Calculated properties

a-In-Ga-O (cation ratio In:Ga = 1:1), In atom (neighbours O at 2.00, 2.02, 2.10 and 2.14 Å; nearest metal In at 3.19 Å), defect-free, quenched sample 4 | HSE06 ΔSCF on r²SCAN geometries (remark: not checked against measurements; a learned potential made the glass) | ΔBE(In 3d) relative to the In mean in the defect-free film -0.44 eV
a-In-Ga-O (cation ratio In:Ga = 3:1), In atom (with a share of the trapped electrons; neighbours O at 2.07, 2.14 and 2.15 Å; nearest metal In at 2.87 Å; 1.81 Å from the defect) at an O vacancy (charge 0; the missing O was bonded to 4 In; nearest metals In at 1.8 Å, In at 2.2 Å, In at 2.3 Å, In at 2.4 Å and Ga at 3.6 Å) | LAK ΔSCF on r²SCAN geometries (remark: not checked against measurements; a learned potential made the glass) | ΔBE(In 3d) relative to the In mean in the defect-free film -0.36 eV
a-InGaZnO$_{4}$, metal with a share of the trapped electrons at an O vacancy (charge 0) | LAK ΔSCF on r²SCAN geometries (remark: not checked against measurements; a learned potential made the glass; some sites may ionize in a larger cell; some sites include a lasting rearrangement of the glass) | mean In 3d core-level binding-energy shift over the 8 sites bonded to 5 O (relative to the In mean in the defect-free film) -0.40 eV | average Zn 2p chemical shift at 23 zinc sites from the mean zinc binding energy in the defect-free film -0.03 eV | minimum Zn 2p core-level binding-energy shift over 23 Zn sites (relative to the Zn mean in the defect-free film) -0.78 eV | highest Zn 2p core-level shift among 23 Zn sites, relative to the mean Zn 2p binding energy of the defect-free film 0.62 eV | 1-standard-deviation spread of the Zn 2p XPS chemical shift over the 23 sites at which that atom is zinc 0.35 eV | mean Zn 2p core-level binding-energy shift over the 3 sites bonded to 2 O (relative to the Zn mean in the defect-free film) 0.24 eV
a-In–Ga–Zn–O with cation ratio In:Ga:Zn = 5:1:3, In atom (with a share of the trapped electrons; neighbours O at 2.15, 2.17, 2.19 and 2.36 Å; nearest metal In at 3.11 Å; 3.06 Å from the defect) at interstitial H (charge -1; as a hydroxyl; nearest metals Zn at 2.4 Å, In at 2.6 Å, In at 2.7 Å, In at 2.7 Å and In at 2.8 Å) | LAK ΔSCF on r²SCAN geometries (remark: not checked against measurements; a learned potential made the glass; it may ionize in a larger cell; metals trap two of the electrons, and in HSE06 such forms are almost never as stable as charge +1; without the cell's charged background, about 0.2 eV higher per unit of positive charge) | ΔBE(In 3d) relative to the In mean in the defect-free film -0.64 eV
amorphous In-Ga-Zn oxide (In:Ga:Zn = 2:3:1), In atom (neighbours O at 2.06, 2.09, 2.17, 2.21, 2.22 and 2.31 Å; nearest metal Ga at 3.26 Å), defect-free, quenched sample 2 | r²SCAN ΔSCF (remark: not checked against measurements; a learned potential made the glass) | ΔBE(In 3d) relative to the In mean in the defect-free film -0.64 eV
amorphous In2O3, In atom (neighbours O at 2.09, 2.14, 2.19, 2.19 and 2.64 Å; H at 1.85 Å; nearest metal In at 3.12 Å; 1.85 Å from the defect) at an O vacancy holding one H (charge +1; as H on metal; the missing O was bonded to 3 In; nearest metals In at 1.6 Å, In at 2.2 Å, In at 2.4 Å, In at 3.1 Å and In at 3.8 Å) | LAK ΔSCF on r²SCAN geometries (remark: not checked against measurements; a learned potential made the glass; includes a lasting rearrangement of the glass; without the cell's charged background, about 0.2 eV higher per unit of positive charge) | ΔBE(In 3d) relative to the In mean in the defect-free film 0.24 eV
a-In–Ga–Zn–O with cation ratio In:Ga:Zn = 4:2:3, In atom (with a share of the trapped electrons; neighbours O at 2.04, 2.13, 2.21 and 2.25 Å; nearest metal In at 2.81 Å; 2.24 Å from the defect) at an O vacancy (charge 0; the missing O was bonded to 4 In; nearest metals In at 2.2 Å, In at 2.2 Å, In at 2.4 Å, In at 2.4 Å and In at 3.1 Å) | r²SCAN ΔSCF (remark: not checked against measurements; a learned potential made the glass) | ΔBE(In 3d) relative to the In mean in the defect-free film -0.29 eV
a-In–Ga–Zn–O with cation ratio In:Ga:Zn = 2:1:1, In atom (with a share of the trapped electrons; neighbours O at 2.11, 2.11, 2.35 and 2.43 Å; nearest metal Ga at 2.74 Å; 2.82 Å from the defect) at interstitial H (charge -1; as a hydroxyl; nearest metals In at 2.5 Å, In at 2.7 Å, Zn at 2.7 Å, In at 2.8 Å and Ga at 3.0 Å) | r²SCAN ΔSCF (remark: not checked against measurements; a learned potential made the glass; metals trap two of the electrons, and in HSE06 such forms are almost never as stable as charge +1; includes a lasting rearrangement of the glass; without the cell's charged background, about 0.2 eV higher per unit of positive charge) | ΔBE(In 3d) relative to the In mean in the defect-free film 0.03 eV
a-In–Ga–Zn–O with cation ratio In:Ga:Zn = 1:1:4, In atom (with a share of the trapped electrons; neighbours O at 2.07, 2.15 and 2.42 Å; nearest metal Zn at 2.80 Å; 2.72 Å from the defect) at interstitial H (charge -1; as a hydroxyl; nearest metals Zn at 2.5 Å, Zn at 2.6 Å, In at 2.7 Å, In at 2.8 Å and Zn at 2.9 Å) | r²SCAN ΔSCF (remark: not checked against measurements; a learned potential made the glass; it may ionize in a larger cell; metals trap two of the electrons, and in HSE06 such forms are almost never as stable as charge +1; without the cell's charged background, about 0.2 eV higher per unit of positive charge) | ΔBE(In 3d) relative to the In mean in the defect-free film -0.50 eV
a-In–Ga–Zn–O with cation ratio In:Ga:Zn = 2:1:2, In atom (neighbours O at 2.12, 2.13, 2.16, 2.22, 2.24 and 2.35 Å; nearest metal Ga at 3.14 Å), defect-free, quenched sample 2 | HSE06 ΔSCF on r²SCAN geometries (remark: not checked against measurements; a learned potential made the glass) | ΔBE(In 3d) relative to the In mean in the defect-free film 0.07 eV
a-In–Ga–Zn–O with cation ratio In:Ga:Zn = 3:1:2, In atom (with a share of the trapped electrons; neighbours O at 2.09, 2.17, 2.31, 2.42 and 2.45 Å; nearest metal In at 3.03 Å; 1.65 Å from the defect) at an O vacancy (charge 0; the missing O was bonded to 2 In and 1 Ga; nearest metals In at 1.5 Å, In at 1.6 Å, Ga at 2.9 Å, Ga at 3.1 Å and In at 3.4 Å) | r²SCAN ΔSCF (remark: not checked against measurements; a learned potential made the glass; it may ionize in a larger cell; includes a lasting rearrangement of the glass) | ΔBE(In 3d) relative to the In mean in the defect-free film -0.31 eV
rutile SnO$_{2}$ [P4$_{2}$/mnm], In$_{\mathrm{Sn}}$–Va$_{\mathrm{O}}$ center, charge +1, atom: In with 5 O at 2.05 to 2.13 Å, part of the defect | PBEsol ΔSCF on r²SCAN geometries (remark: such values missed their lab check, which had only other elements) | ΔE$_{B}$(In 3d) relative to In_Sn (q = -1) 1.21 eV
a-Al$_{2}$O$_{3}$-coated a-In$_{3}$GaZn$_{2}$O$_{8}$, In atom (bonded to 4 O at 2.08 to 2.12 Å; 4.0 Å from the defect's centre; 0.8 Å into the amorphous Al2O3 from the interface) at an O vacancy with added H (charge +3; 2.2 Å into the amorphous In3GaZn2O8 from the interface) in a stack | r²SCAN ΔSCF on HSE06 geometries (remark: atoms' shifts narrowly missed their lab check; one small model of the interface; includes a wider rearrangement of the stack; atoms move off their sites; the passivant doesn't stay bonded at the defect; a final state kept from drawing electrons into an empty level) | In 3d binding energy shift with respect to the same atom without the defect 1.21 eV
a-In–Ga–Zn–O with cation ratio In:Ga:Zn = 2:2:1, In atom (with a share of the trapped electrons; neighbours O at 2.15, 2.21, 2.23, 2.24 and 2.30 Å; nearest metal In at 2.90 Å; 4.12 Å from the defect) at interstitial H (charge -1; as a hydroxyl; nearest metals In at 2.6 Å, In at 2.6 Å, In at 2.7 Å, Ga at 2.8 Å and In at 2.8 Å) | HSE06 ΔSCF on r²SCAN geometries (remark: not checked against measurements; a learned potential made the glass; it may ionize in a larger cell; metals trap two of the electrons, and in HSE06 such forms are almost never as stable as charge +1; without the cell's charged background, about 0.2 eV higher per unit of positive charge) | ΔBE(In 3d) relative to the In mean in the defect-free film -0.69 eV
a-In–Ga–Zn–O with cation ratio In:Ga:Zn = 1:1:2, In atom (with a share of the trapped electrons; neighbours O at 2.16, 2.18, 2.19 and 2.38 Å; nearest metal In at 2.86 Å; 2.07 Å from the defect) at an O vacancy holding one H (charge -1; as H on metal; the missing O was bonded to 1 In, 1 Ga and 2 Zn; nearest metals In at 1.7 Å, In at 2.1 Å, Zn at 2.2 Å, Ga at 2.7 Å and Zn at 3.2 Å) | HSE06 ΔSCF on r²SCAN geometries (remark: not checked against measurements; a learned potential made the glass; metals trap two of the electrons, and in HSE06 such forms are almost never as stable as charge +1; includes a lasting rearrangement of the glass; without the cell's charged background, about 0.2 eV higher per unit of positive charge) | ΔBE(In 3d) relative to the In mean in the defect-free film -0.40 eV
zinc-blende InP [F-43m], O on P's site next to interstitial H, charge +2, atom: In with 1 O at 2.29 Å and 3 P at 2.53 to 2.56 Å, 2.3 Å from the defect | PBEsol ΔSCF on r²SCAN geometries (remark: such values missed their lab check, which had only other elements; one k-point can split like atoms by about 0.3 eV) | In 3d XPS chemical shift relative to the defect-free host 0.75 eV
a-In-Zn-O (cation ratio In:Zn = 1:1), In atom (with a share of the trapped electrons; neighbours O at 2.06, 2.20, 2.43 and 2.46 Å; nearest metal Zn at 2.79 Å; 1.67 Å from the defect) at an O vacancy (charge 0; the missing O was bonded to 1 In and 3 Zn; nearest metals In at 1.7 Å, Zn at 1.7 Å, Zn at 1.7 Å, Zn at 2.6 Å and Zn at 3.3 Å) | HSE06 ΔSCF on r²SCAN geometries (remark: not checked against measurements; a learned potential made the glass) | ΔBE(In 3d) relative to the In mean in the defect-free film -0.14 eV
a-In–Ga–Zn–O with cation ratio In:Ga:Zn = 3:1:1, In atom (neighbours O at 2.13, 2.14, 2.17, 2.19, 2.29 and 2.37 Å; nearest metal In at 3.32 Å; 3.05 Å from the defect) at interstitial H (charge +1; as a hydroxyl; nearest metals Zn at 2.5 Å, In at 2.7 Å, Zn at 2.7 Å, In at 2.8 Å and Zn at 2.8 Å) | LAK ΔSCF on r²SCAN geometries (remark: not checked against measurements; a learned potential made the glass; without the cell's charged background, about 0.2 eV higher per unit of positive charge) | ΔBE(In 3d) relative to the In mean in the defect-free film 0.10 eV
a-In–Ga–Zn–O with cation ratio In:Ga:Zn = 1:2:1, In atom (with a share of the trapped electrons; neighbours O at 2.14, 2.19, 2.41 and 2.44 Å; nearest metal Ga at 2.98 Å; 1.62 Å from the defect) at an O vacancy (charge 0; the missing O was bonded to 1 In and 2 Ga; nearest metals In at 1.6 Å, Ga at 1.7 Å, Ga at 2.9 Å, In at 3.1 Å and Zn at 3.4 Å) | LAK ΔSCF on r²SCAN geometries (remark: not checked against measurements; a learned potential made the glass; includes a lasting rearrangement of the glass) | ΔBE(In 3d) relative to the In mean in the defect-free film -0.54 eV
amorphous In-Ga-Zn oxide (In:Ga:Zn = 10:1:1), In atom (with a share of the trapped electrons; neighbours O at 2.12, 2.15 and 2.16 Å; nearest metal In at 2.87 Å; 1.53 Å from the defect) at an O vacancy (charge 0; the missing O was bonded to 3 In; nearest metals In at 1.5 Å, In at 1.9 Å, In at 2.6 Å, In at 3.0 Å and In at 3.5 Å) | LAK ΔSCF on r²SCAN geometries (remark: not checked against measurements; a learned potential made the glass) | ΔBE(In 3d) relative to the In mean in the defect-free film 0.17 eV
Si, In$_{\mathrm{Si}}$–Li$_{\mathrm{i}}$ center, charge 0, atom: In with 4 Si at 2.46 to 2.57 Å and 1 Li at 2.50 Å, part of the defect | r²SCAN ΔSCF (remark: such values missed their lab check, which had only other elements; one k-point can split like atoms by about 0.3 eV) | ΔE$_{B}$(In 3d) relative to In_Si (q = -1) 0.57 eV | initial-state component of the In 3d XPS chemical shift, referenced to indium substituting for silicon in the -1 charge state 0.58 eV | final-state component of the In 3d CLS (vs. In_Si with q = -1) -0.01 eV
a-Al$_{2}$O$_{3}$-coated a-InGaZnO$_{4}$, In atom (bonded to 4 O at 2.07 to 2.25 Å; 2.3 Å from the defect's centre; 5.9 Å into the amorphous InGaZnO4 from the interface) at an O vacancy (charge +2; 6.4 Å into the amorphous InGaZnO4 from the interface) in a stack | r²SCAN ΔSCF on HSE06 geometries (remark: atoms' shifts narrowly missed their lab check; one small model of the interface; includes a wider rearrangement of the stack; atoms move off their sites; the defect has rebonded away from its first site) | In 3d core-level shift with respect to the mean binding energy in the interior of a-InGaZnO$_{4}$ without the defect 0.87 eV
a-In-Ga-O (cation ratio In:Ga = 2:1), In atom (neighbours O at 2.12, 2.13, 2.18, 2.22 and 2.28 Å; H at 1.95 Å; nearest metal Ga at 2.95 Å; 1.95 Å from the defect) at an O vacancy holding two H (charge 0; as two H on metals; the missing O was bonded to 4 In; nearest metals In at 2.1 Å, In at 2.2 Å, In at 2.6 Å, In at 2.6 Å and In at 3.5 Å) | r²SCAN ΔSCF (remark: not checked against measurements; a learned potential made the glass) | ΔBE(In 3d) relative to the In mean in the defect-free film 0.18 eV
a-HfO$_{2}$-coated a-InGaZnO$_{4}$, In atom (bonded to 5 O at 2.19 to 2.35 Å and 1 Ga at 2.96 Å; 1.9 Å from the defect's centre; 4.7 Å into the amorphous InGaZnO4 from the interface) at an O vacancy (charge 0; 6.5 Å into the amorphous InGaZnO4 from the interface) in a stack | r²SCAN ΔSCF on HSE06 geometries (remark: atoms' shifts narrowly missed their lab check; one small model of the interface) | In 3d core-level shift with respect to the mean binding energy in the interior of a-InGaZnO$_{4}$ without the defect -0.05 eV